Compound; Symmetry; System; Theory; Remark; ⁹Be hyperfine tensor principal value of least absolute size [MHz]; Principal hyperfine value of Be-9, middle in magnitude [MHz]; Largest in absolute value of the three ⁹Be principal hyperfine couplings [MHz]
wurtzite AlN; P63mc; Be on Al's site next to Mg on Al's site, charge -1, spin 1/2, about Cs symmetry, nucleus: Be with 4 N at 1.79 to 1.85 Å, part of the defect, 1.83 Å from the atom with the most spin; HSE06; -; 2.76; 4.98; 5.91
beta-Ga2O3; C2/m; Be on Ga's site next to S on O's site, charge 0, spin 1/2, on the Ga site with 4 O at a mean 1.84 Å and the O site with 3 Ga at a mean 1.91 Å, about Cs symmetry, nucleus: Be with 3 O at 1.61 to 1.62 Å and 1 S at 2.17 Å, part of the defect, 2.17 Å from the atom with the most spin; HSE06; this charge is never the stable one; 0.44; 2.31; 2.38